DFT results

W9NiSi6 (space group C2) / r2SCAN / a-axis length 10.74 Å / length of lattice vector b 9.552 Å / unit-cell edge length c 4.902 Å
B2NP (space group P-4m2) / HSE06 / calculated lowest direct bandgap 2.190 eV
CuAsSe (space group Pnma), neutral Cu vacancy, 24-atom cell / r2SCAN / near-Fermi-level density of states (DOS, window half-width ≈ 0.4 eV) 0.213 states/eV per atom
CsTe2O6 (space group Fd-3m), N_i^0, 36-atom cell, from the pure elements / PET-OMat-S (machine-learned potential) / formation energy E_f 2.68 eV
Pt2Ag3 (space group R-3m), Cd_Ag (next to 6 Ag and 6 Pt), 1 in 21 / r2SCAN+SOC / near-Fermi-level density of states (DOS, window half-width ≈ 0.4 eV) 0.381 states/eV per atom
Ti2WMoC4 (space group C2/m), (010)-oriented surface, 6.1 Å film / r2SCAN / surface energy σ 3.13 J/m²
SnGe6Se3S2Te2 (space group Imm2) / PET-OMat-S (machine-learned potential) / E_f -0.19 eV/atom
Y2ScInN4 (space group C2/m), neutral Sc vacancy (site 1 of 2), 32-atom cell / HSE06 / calculated widest band gap in the vicinity of the Fermi level 0.567 eV / calculated energy gap between occupied and unoccupied states 0.000 eV / total magnetization of the cell 3 Bohr magnetons / maximum site-projected spin moment 0.474 Bohr magnetons